Pt3Cu4 (C2/m), (100) surface, 10.4 Å film; HSE12s; density of states within about 0.2 eV of the Fermi energy 0.337 states/eV per atom